Computed values

| Compound | Space group | Theory | Result | experiment |
|---|---|---|---|---|
| ScTaRh2 | No. 225 | r2SCAN | ρ 11.06 g/cm^3; atomization energy per atom 6.37 eV/atom; electronic DOS g(E_F) 1.004 per eV per atom | - |
| Ba2ZnO2I2 | No. 12 | r2SCAN+rVV10 | ρ 5.45 g/cm^3; E_hull (compound itself excluded from the hull) 22 meV atom⁻¹; atomization energy per atom 4.35 eV/atom | - |
| Li5Pt4Bi4 | No. 215 | r2SCAN+rVV10 | ρ 10.73 g/cm^3; E_hull (compound itself excluded from the hull) 20 meV atom⁻¹; atomization energy per atom 3.76 eV/atom; electronic DOS g(E_F) 0.46 per eV per atom | - |
| LaRhAl4Si2 | P4/mmm | r2SCAN | ρ 4.64 g/cm^3; E_hull (compound itself excluded from the hull) -48 meV atom⁻¹; atomization energy per atom 4.82 eV/atom; electronic DOS g(E_F) 0.30 per eV per atom | - |
| KTaSiO5 | No. 32 | r2SCAN | ρ 5.05 g/cm^3; E_hull (compound itself excluded from the hull) 17 meV atom⁻¹; atomization energy per atom 6.43 eV/atom | - |
| Sr2PtZnGe2 | No. 187 | PBEsol | ρ 6.75 g/cm^3; electronic DOS g(E_F) 0.77 per eV per atom | - |
| K2ZrMoN4 | No. 82 | r2SCAN | ρ 3.60 g/cm^3; E_hull (compound itself excluded from the hull) 19 meV atom⁻¹; atomization energy per atom 4.94 eV/atom | - |
| Cs2ZnSnSe4 | No. 121 | r2SCAN | ρ 4.86 g/cm^3; atomization energy per atom 3.03 eV/atom | - |
| beta-As2Te3 | - | r2SCAN | ρ 6.00 g/cm^3; atomization energy per atom 2.48 eV/atom | As2Te3 (C2/m): density = 6 g/cm³ (300 K), cohesive energy = 2.64 eV per atom (heats of formation) |
| AuSnSe | P213 | r2SCAN | ρ 9.20 g/cm^3; E_hull (compound itself excluded from the hull) 35 meV atom⁻¹; atomization energy per atom 3.34 eV/atom; electronic DOS g(E_F) 0.23 per eV per atom | - |
| LiNiZn | No. 44 | PBEsol | ρ 6.17 g/cm^3; electronic DOS g(E_F) 0.37 per eV per atom | - |
| Pt2Te3 | R-3m | rev-vdW-DF2 | ρ 10.60 g/cm^3; E_hull (compound itself excluded from the hull) 0 meV atom⁻¹; electronic DOS g(E_F) 0.29 per eV per atom | - |
| YTh2O | P-3m1 | r2SCAN | ρ 8.91 g/cm^3; E_hull (compound itself excluded from the hull) 136 meV atom⁻¹; atomization energy per atom 6.19 eV/atom; electronic DOS g(E_F) 0.70 per eV per atom | - |
| CaCd3 | No. 221 | PBEsol | ρ 6.62 g/cm^3; electronic DOS g(E_F) 0.53 per eV per atom | - |
| KSr2IO6 | R-3 | r2SCAN+rVV10 | ρ 4.79 g/cm^3; E_hull (compound itself excluded from the hull) 24 meV atom⁻¹; atomization energy per atom 4.32 eV/atom | - |
| TlAuTe | No. 194 | r2SCAN+rVV10 | ρ 10.03 g/cm^3; atomization energy per atom 3.08 eV/atom; electronic DOS g(E_F) 0.027 per eV per atom | - |
| SnO | No. 62 | optB86b-vdW | ρ 5.89 g/cm^3 | SnO (tP4, P4/nmm): density = 6.45 g/cm³ |
| Co3NiSiP7 | No. 1 | r2SCAN | ρ 5.07 g/cm^3; E_hull (compound itself excluded from the hull) 72 meV atom⁻¹; atomization energy per atom 4.37 eV/atom | - |
| PbLaTe | P4/nmm | PBE | ρ 7.98 g/cm^3; E_hull (compound itself excluded from the hull) 69 meV atom⁻¹; atomization energy per atom 4.22 eV/atom; electronic DOS g(E_F) 0.82 per eV per atom | - |
| K2MgPb6 | No. 164 | r2SCAN | ρ 7.47 g/cm^3; E_hull (compound itself excluded from the hull) 18 meV atom⁻¹; atomization energy per atom 2.47 eV/atom; electronic DOS g(E_F) 0.38 per eV per atom | - |
| LiZnNb3O9 | No. 158 | r2SCAN | ρ 5.04 g/cm^3; E_hull (compound itself excluded from the hull) 46 meV atom⁻¹; atomization energy per atom 6.08 eV/atom | - |
| IrSI | F-43m | r2SCAN | ρ 7.48 g/cm^3; E_hull (compound itself excluded from the hull) 61 meV atom⁻¹; atomization energy per atom 4.10 eV/atom | - |
| LiRh2Sn | Fm-3m | PBEsol | ρ 9.63 g/cm^3; electronic DOS g(E_F) 0.31 per eV per atom | - |
| BaGeN2 | Cmce | r2SCAN | ρ 5.96 g/cm^3; E_hull (compound itself excluded from the hull) -87 meV atom⁻¹; atomization energy per atom 4.56 eV/atom | - |